crystal  symmetry  case  method  remark  result  experiment
(100) tetragonal Ca₃H₂I₄ surface  I4/mmm  4.5 Å thick  DFT (r2SCAN)  -  electron affinity 3.34 eV  -
(101̄0) wurtzite gallium nitride surface  -  8.3 Å thick  DFT-PBE  -  ionization energy 5.56 eV  GaN (P63mc): ionisation energy 7.5 eV (p-type; sum of electron affinity and band gap)
trigonal Ga₇InSe₈  P3m1  neutral antisite indium on the gallium sublattice (In_Ga) (site 7 of 7), 48-atom cell, chemical potentials of the pure elements  PET-OMat-S+D3(BJ) (machine-learned potential)  -  defect formation energy 0.21 eV  -
trigonal La₂PI₂  P3̄m1  ultrathin sheet, 2-layer slab  PBE+D3(BJ)  doubtful  cleavage energy 0.25 J/m2  -
AlN  -  neutral N-on-Al antisite in a sheet, 32-atom cell  DFT-PBE  -  work function 2.90 eV  -
B11 ZrAg  P4/nmm  -  r²SCAN+D3(BJ)-ATM  -  density of states within about 0.4 eV of the Fermi level 0.523 states/eV per atom  -
monoclinic Pd₂Se₃S  P2₁  -  RPBE  -  density of states within about 0.4 eV of the Fermi level 0.227 states/eV per atom  -
(110) rocksalt magnesium selenide surface  Fm3̄m  5.8 Å thick  LAK  -  ionization energy 4.81 eV  -
B6P  R-3m  (0001) surface, 7.9 Å film  DFT (LDA)  -  electron affinity 4.53 eV  -
GaSe (gallium selenide)  -  ultrathin sheet  PET-OMAD-S (machine-learned potential)  -  energy of formation -0.54 eV/atom  -
tetragonal Zn₄MgO₅  I4/mmm  gallium atom occupying a zinc lattice site (Ga_Zn) (site 2 of 2), 1-in-20 replacement  DFT (r2SCAN)  -  lattice constant a 3.022 Å; lattice constant c 21.32 Å; mean distance from the doped site to its 6 nearest neighbours 2.033 Å; change in volume per atom 0.954 %  -
orthorhombic PtNi₃Co₄B₄  Amm2  -  PET-OMat-S (machine-learned potential)  -  energy of formation -0.21 eV/atom  -